C13H13AgN4O4S (space group P-1)
functional: r2SCAN+rVV10
energy of formation: -0.15 eV/atom

Ga3CuGd (space group I4mm)
functional: r2SCAN
quadrupole coupling size (Cu): 5.13 MHz
highest NQR line (Cu): 2.56 MHz

C2H5ClZn (space group Pbca)
functional: r2SCAN+rVV10
field gradient Vzz (Zn): -13.8 ×10²¹ V/m²
field gradient's asymmetry (Zn): 0.20
quadrupole coupling size (Zn): 40.7 MHz
highest NQR line (Zn): 12.1 MHz
field gradient Vzz (Cl): -7.10 ×10²¹ V/m²
field gradient's asymmetry (Cl): 0.67

CaPt2Cu3 (space group P6/mmm)
functional: r2SCAN
interband ε2 (3 eV): 9.4
interband ε2 (5 eV): 5.2

PdRhCo4 (space group F-43m)
functional: r2SCAN
states at the Fermi level: 0.91 per eV per atom

ordered Sn3PTe0.5Se1.5 (space group C2/m)
functional: r2SCAN+rVV10
permittivity at 633 nm (ε1): 6.6
permittivity at 633 nm (ε2): 58

Zn2Ca3 (space group P4_2/mnm)
functional: r2SCAN
interband ε2 (3 eV): 4.0
interband ε2 (5 eV): 3.9

Zr3Ti4 (space group P63/m)
functional: r2SCAN
resistivity times mean free path along worst axis: 25.9 ×10⁻¹⁶ Ω m²